[MACE-MPA-0 (machine-learned potential)] SrCaTiO4 in Cmcm, on the lattice of SrCaGeO4: G_H = 75.26 GPa, Hill Young's modulus E_H = 195.9 GPa, Hill-averaged Poisson ratio = 0.302, polycrystalline longitudinal sound velocity = 7.727 km/s, S-wave velocity of the polycrystalline material = 4.117 km/s, Θ_D (elastic) = 585.5 K
[PET-OMat-S (machine-learned potential)] orthorhombic Ru4CoCu3Al8 in Amm2: G_H = 81.14 GPa, Hill Young's modulus E_H = 207.5 GPa, Hill-averaged Poisson ratio = 0.279, polycrystalline longitudinal sound velocity = 6.231 km/s, S-wave velocity of the polycrystalline material = 3.452 km/s, Θ_D (elastic) = 483.7 K
[rev-vdW-DF2] AlSF in P-1: G_H = 17.91 GPa, Hill Young's modulus E_H = 44.96 GPa, Hill-averaged Poisson ratio = 0.255
[SevenNet-0 (machine-learned potential)] PbLaBiZrO6 in R3: G_H = 23.43 GPa, Hill Young's modulus E_H = 62.60 GPa, C11 = 151.5 GPa, C12 = 92.23 GPa, C13 = 40.23 GPa, C33 = 50.53 GPa
[rev-vdW-DF2] cubic SrGeH6 in Fm-3m: G_H = 11.73 GPa, Hill Young's modulus E_H = 30.62 GPa, C11 = 67.61 GPa, C12 = 5.37 GPa, C44 = 5.25 GPa
[PET-OMat-S (machine-learned potential)] VFeCoSi in P4222: G_H = 94.29 GPa, Hill Young's modulus E_H = 245.8 GPa, C11 = 303.8 GPa, C12 = 170.9 GPa, C13 = 160.1 GPa, C33 = 288.6 GPa
[SevenNet-l3i5 (machine-learned potential)] monoclinic NiAl2Se4 in C2/m (remark: not the ground state): G_H = 20.39 GPa, Hill Young's modulus E_H = 56.23 GPa, Hill-averaged Poisson ratio = 0.379, polycrystalline longitudinal sound velocity = 4.437 km/s, S-wave velocity of the polycrystalline material = 1.961 km/s, Θ_D (elastic) = 246.2 K
[PET-MAD-S 1.6 (machine-learned potential)] tetragonal Nb5Mo3 in P4/mmm: G_H = 53.08 GPa, Hill Young's modulus E_H = 140.9 GPa, C11 = 251.9 GPa, C12 = 80.18 GPa, C13 = 85.14 GPa, C33 = 223.4 GPa
[PET-OMAD-S (machine-learned potential)] Ta2VSiC4 in P3m1: G_H = 76.23 GPa, Hill Young's modulus E_H = 204.0 GPa, C11 = 326.6 GPa, C12 = 136.4 GPa, C13 = 152.4 GPa, C33 = 359.5 GPa
[PET-OMat-S (machine-learned potential)] tetragonal HfZr4In in P4/mmm: G_H = 29.85 GPa, Hill Young's modulus E_H = 80.23 GPa, C11 = 125.5 GPa, C12 = 55.74 GPa, C13 = 75.62 GPa, C33 = 106.8 GPa
[PET-OMAD-S (machine-learned potential)] rhombohedral Na2LiWO3H3 in R3: G_H = 19.49 GPa, Hill Young's modulus E_H = 49.48 GPa, C11 = 76.75 GPa, C12 = 27.53 GPa, C13 = 17.47 GPa, C33 = 52.32 GPa
[rVV10] monoclinic C14H8Se2 in P2_1/c: G_H = 5.33 GPa, Hill Young's modulus E_H = 14.06 GPa, Hill-averaged Poisson ratio = 0.318
[SevenNet-0 (machine-learned potential)] hexagonal NaBaAs in P-62m: G_H = 11.41 GPa, Hill Young's modulus E_H = 29.81 GPa, C11 = 37.50 GPa, C12 = 20.59 GPa, C13 = 17.66 GPa, C33 = 44.03 GPa
[SevenNet-0 (machine-learned potential)] tetragonal Zr6WPd in I4/mmm: G_H = 9.45 GPa, Hill Young's modulus E_H = 27.52 GPa, C11 = 133.7 GPa, C12 = 101.3 GPa, C13 = 94.04 GPa, C33 = 103.5 GPa
[PBEsol] monoclinic Na2CdSiSe3Te in Cm, at 0.5 GPa: G_H = 9.59 GPa, Hill Young's modulus E_H = 26.04 GPa, Hill-averaged Poisson ratio = 0.358, polycrystalline longitudinal sound velocity = 3.177 km/s, S-wave velocity of the polycrystalline material = 1.494 km/s
[PET-OMat-S (machine-learned potential)] cubic Fe3CuN in Pm-3m: G_H = 43.54 GPa, Hill Young's modulus E_H = 113.8 GPa, C11 = 196.6 GPa, C12 = 49.00 GPa, C44 = 30.13 GPa, Hill-averaged Poisson ratio = 0.307
[PBEsol] trigonal Na2LiRhH6 in P-3m1: G_H = 14.10 GPa, Hill Young's modulus E_H = 34.26 GPa, C11 = 51.57 GPa, C12 = 10.48 GPa, C13 = -2.94 GPa
[MACE-MPA-0 (machine-learned potential)] trigonal Ti3Al3CN5 in P3m1: G_H = 137.0 GPa, Hill Young's modulus E_H = 342.7 GPa, C11 = 416.8 GPa, C12 = 136.5 GPa, C13 = 116.5 GPa, C33 = 496.9 GPa
[PET-OMat-S (machine-learned potential)] trigonal ordered Cr3Sn0.5Si0.5 in P3: G_H = 111.2 GPa, Hill Young's modulus E_H = 282.0 GPa, frequency of the highest optical mode at Γ in the computed cell = 395.9 cm⁻¹, relative energy vs. Pm-3 ordering = -17.03 meV atom⁻¹, Hill-averaged Poisson ratio = 0.269, polycrystalline longitudinal sound velocity = 6.815 km/s
[MACE-MPA-0 (machine-learned potential)] HgCoS2 in R-3m (remark: doubtful: it relaxed to a cell whose proportions differ from the given one's by over 8%): G_H = 12.01 GPa, Hill Young's modulus E_H = 32.52 GPa, C11 = 73.11 GPa, C12 = 33.68 GPa, C13 = 28.83 GPa, C33 = 35.01 GPa
[PET-MAD-S 1.6 (machine-learned potential)] cubic V6AgAu in Pm-3: G_H = 51.03 GPa, Hill Young's modulus E_H = 139.3 GPa, C11 = 295.3 GPa, C12 = 111.1 GPa, C44 = 33.61 GPa, Hill-averaged Poisson ratio = 0.365
[MACE-MPA-0+D3(BJ) (machine-learned potential)] Au2HgGeS4 in Pmn21: G_H = 6.73 GPa, Hill Young's modulus E_H = 19.14 GPa, Hill-averaged Poisson ratio = 0.421, polycrystalline longitudinal sound velocity = 2.587 km/s, S-wave velocity of the polycrystalline material = 0.955 km/s, Θ_D (elastic) = 114.6 K
[PET-OMat-S (machine-learned potential)] tetragonal Sc2RuNi in P4/mmm: G_H = 51.87 GPa, Hill Young's modulus E_H = 135.7 GPa, C11 = 210.7 GPa, C12 = 74.01 GPa, C13 = 75.15 GPa, C33 = 193.5 GPa
[PET-OMat-S (machine-learned potential)] hexagonal Mn2Co3Si in P6_3/mmc: G_H = 55.19 GPa, Hill Young's modulus E_H = 144.7 GPa, C11 = 212.0 GPa, C12 = 121.0 GPa, C13 = 73.19 GPa, C33 = 199.1 GPa
[PET-OMat-S (machine-learned potential)] monoclinic PdNi2 in C2/m: G_H = 65.88 GPa, Hill Young's modulus E_H = 176.7 GPa, Hill-averaged Poisson ratio = 0.341, polycrystalline longitudinal sound velocity = 5.232 km/s, S-wave velocity of the polycrystalline material = 2.569 km/s, Θ_D (elastic) = 371.0 K
[PET-MAD-S 1.6 (machine-learned potential)] tetragonal Ba2HFBr2 in P-4m2: G_H = 18.85 GPa, Hill Young's modulus E_H = 48.12 GPa, C11 = 65.03 GPa, C12 = 19.67 GPa, C13 = 27.04 GPa, C33 = 47.05 GPa
[SevenNet-l3i5 (machine-learned potential)] tetragonal MgSc2Pb2 in P4/mbm: G_H = 20.28 GPa, Hill Young's modulus E_H = 54.17 GPa, C11 = 74.14 GPa, C12 = 43.04 GPa, C13 = 47.01 GPa, C33 = 70.75 GPa
[PET-OMat-S (machine-learned potential)] cubic TiMn4Mo in F-43m: G_H = 61.06 GPa, Hill Young's modulus E_H = 166.7 GPa, C11 = 272.9 GPa, C12 = 171.5 GPa, C44 = 69.14 GPa, Hill-averaged Poisson ratio = 0.365
[PET-OMat-S (machine-learned potential)] trigonal GaAl2Sb3 in P3m1: G_H = 27.89 GPa, Hill Young's modulus E_H = 69.56 GPa, C11 = 86.35 GPa, C12 = 30.85 GPa, C13 = 20.63 GPa, C33 = 95.87 GPa
[MACE-MPA-0+D3(BJ) (machine-learned potential)] tetragonal Sr3HfGeO7 in I4mm: G_H = 83.94 GPa, Hill Young's modulus E_H = 210.0 GPa, C11 = 269.6 GPa, C12 = 60.66 GPa, C13 = 83.80 GPa, C33 = 271.4 GPa
[PET-OMat-S (machine-learned potential)] monoclinic ordered CdSn0.5Ge0.5PSb in C2: G_H = 20.97 GPa, Hill Young's modulus E_H = 54.36 GPa, Hill-averaged Poisson ratio = 0.296, polycrystalline longitudinal sound velocity = 3.765 km/s, S-wave velocity of the polycrystalline material = 2.026 km/s, Θ_D (elastic) = 218.4 K
[rVV10] Br in Cmce: G_H = 9.88 GPa, Hill Young's modulus E_H = 25.06 GPa, Hill-averaged Poisson ratio = 0.267